{"compound": "NaInSnF6", "space_group": "P312", "method": "DFT (r2SCAN)", "hole effective mass mh* harmonically averaged over directions [m₀]": 1.551}
{"compound": "MgHgSe2", "space_group": "P-4m2", "system": "under biaxial strain of +2.4% in the (001) plane", "method": "DFT-PBEsol", "lowest optical-branch frequency at the BZ center (negative for an imaginary mode) [cm-1]": 40.21, "isotropic average of the lattice thermal conductivity tensor at 300 K [W/mK]": 2.082, "lattice thermal conductivity κ⊥ (normal to c) at 300 K [W/mK]": 2.364, "phonon thermal conductivity along the c-axis at 300 K [W/mK]": 1.517, "mean phonon thermal conductivity κph at 300 K, excluding phonon-isotope scattering [W/mK]": 2.101}
{"compound": "TaNb3Au6", "space_group": "Amm2", "method": "r²SCAN+SOC", "N(E) within ~0.4 eV of EF [states/eV per atom]": 0.665}
{"compound": "ZrRuAg2", "space_group": "I4/mmm", "method": "SevenNet-l3i5 (machine-learned potential)", "mean atomic volume [A^3/atom]": 18}
{"compound": "KLi2Sb", "space_group": "Fm-3m", "method": "HSE12", "calculated electronic band gap [eV]": 2.3}
{"compound": "Pt2CoIn", "space_group": "P4/mmm", "system": "at the lattice parameters of Pt2AuIn", "method": "DFT (r2SCAN)", "remark": "without LO-TO splitting", "maximum zone-center phonon frequency (no LO-TO splitting) [cm-1]": 166}
{"compound": "CdSbI", "space_group": "P2_1/m", "method": "r²SCAN+D3(BJ)", "lowest optical-branch frequency at the BZ center (negative for an imaginary mode) [cm-1]": 13.91}
{"compound": "BaHN", "space_group": "I4mm", "method": "SevenNet-l3i5 (machine-learned potential)", "mean atomic volume [A^3/atom]": 18}
{"compound": "Ga4AlP5", "space_group": "I-4", "method": "DFT (r2SCAN)", "remark": "doubtful", "average electron effective mass [m₀]": 0.33}
{"compound": "Fe2BiNbO6", "space_group": "R3", "method": "r²SCAN+rVV10", "net spin moment [μ_B/atom]": 0.8}
{"compound": "InGa4PAs4", "space_group": "R3m", "system": "under biaxial strain of +1.5% in the (0001) plane", "method": "hybrid DFT (HSE06)", "lowest optical-branch frequency at the BZ center (negative for an imaginary mode) [cm-1]": 41.61}
{"compound": "ZnSnAs2 (zinc tin arsenide)", "space_group": "P-4m2", "measured": "ZnSnAs2 (chalcopyrite, I-42d): band gap = 0.73 eV (300 K)", "method": "hybrid DFT (HSE06)", "calculated electronic band gap [eV]": 0.4}
{"compound": "epsilon-Ti2N", "space_group": "P42/mnm", "system": "-0.75% uniaxial strain along [110]", "method": "GFN1-xTB (tight binding)", "elastic strain energy [meV atom⁻¹]": 0.170, "axial stress under uniaxial loading (tensile positive) [GPa]": -0.630}
{"compound": "K2In2As2O", "space_group": "C2/m", "method": "DFT (r2SCAN)", "average electron effective mass [m₀]": 0.16}
{"compound": "SrNiF6", "space_group": "R-3m", "system": "under biaxial strain of -1.5% in the (11-20) plane", "method": "DFT (r2SCAN)", "lowest optical-branch frequency at the BZ center (negative for an imaginary mode) [cm-1]": -52.47, "mean electronic dielectric constant ε∞": 3.033, "directionally averaged long-wavelength refractive index": 1.742}
{"compound": "Tl3In2Cl2Br3", "space_group": "Cm", "system": "under biaxial strain of +2.4% in the (001) plane", "method": "RS-DDH", "calculated electronic band gap [eV]": 3.2}
{"compound": "ZrTiBr8", "space_group": "P2", "system": "at the lattice parameters of HfZrBr8", "method": "B3LYP+SOC", "calculated minimum direct band gap [eV]": 3.409}
{"compound": "GeBi2Te4", "space_group": "R-3m", "system": "-0.5% uniaxial strain along [0001]", "measured": "unstrained GeBi2Te4 (R-3m): band gap = 0.23 eV", "method": "DD-PBE0+SOC", "remark": "doubtful: the gap is so narrow that the bands may be crossed or inverted", "calculated electronic band gap [eV]": 0.1}
{"compound": "Ca3Ta2O8", "space_group": "R-3m", "method": "DFT-PBEsol", "average electron effective mass [m₀]": 0.45}
{"compound": "InSiS3", "space_group": "P-31m", "method": "PET-MAD-S 1.6+D3(BJ) (machine-learned potential)", "C44 [GPa]": 7.82, "ν_VRH": 0.268}
{"compound": "PdAl5", "space_group": "I4/mcm", "method": "r²SCAN+SOC", "mean atomic volume [A^3/atom]": 17}
{"compound": "RbClF2", "space_group": "C2/m", "method": "DFT (r2SCAN)", "lowest optical-branch frequency at the BZ center (negative for an imaginary mode) [cm-1]": 85.12, "mean electronic dielectric constant ε∞": 2.098, "directionally averaged long-wavelength refractive index": 1.448}
{"compound": "K2BrClF2", "space_group": "I4mm", "method": "r²SCAN0", "calculated electronic band gap [eV]": 4.8}
{"compound": "Ta2NiIrPt2Zn2", "space_group": "C222", "method": "DFT-PBEsol", "mean atomic volume [A^3/atom]": 14}
{"compound": "TiIrGe", "space_group": "P-6m2", "method": "DFT (LDA)", "N(E) within ~0.2 eV of EF [states/eV per atom]": 0.672, "Fermi-surface average of vF [10⁵ m/s]": 4.192, "intraband plasma frequency ωp (isotropic average) [eV]": 5.030, "Drude ħω_p (ab-plane component) [eV]": 4.349, "intraband plasma frequency ωp (E ∥ c) [eV]": 6.171, "ρ0λ averaged over transport directions [10⁻¹⁶ Ω m²]": 9.810}
{"compound": "MgZn7O8", "space_group": "P3m1", "system": "-1.5% biaxial strain in the (0001) plane", "method": "DFT (r2SCAN)", "elastic strain energy [meV atom⁻¹]": 3.726, "average of the two in-plane principal stresses (tension taken as positive) [GPa]": -3.406}
{"compound": "Rb3KSe2", "space_group": "P-4m2", "method": "DFT (r2SCAN)", "average electron effective mass [m₀]": 0.33}
{"compound": "KErS2", "space_group": "R-3m", "method": "DFT-PBEsol", "remark": "not the ground state", "lowest optical-branch frequency at the BZ center (negative for an imaginary mode) [cm-1]": 99.82}
{"compound": "antiperovskite La3AlN", "space_group": "Pm-3m", "method": "hybrid DFT (HSE06)", "calculated electronic band gap [eV]": 0.0}
{"compound": "Hf3VN4", "space_group": "P-6m2", "system": "on the lattice of Hf3NbN4", "method": "r²SCAN-L", "N(E) within ~0.2 eV of EF [states/eV per atom]": 0.538}
{"compound": "ScTaO2", "space_group": "R3m", "system": "at the lattice parameters of ScTaN2", "method": "DFT-PBEsol", "calculated electronic band gap [eV]": 0.0}
{"compound": "W4Ag", "space_group": "I4/mmm", "method": "EAM (force field)", "remark": "doubtful: it relaxed to a cell whose proportions differ from the given one's by over 8%", "B0 [GPa]": 258}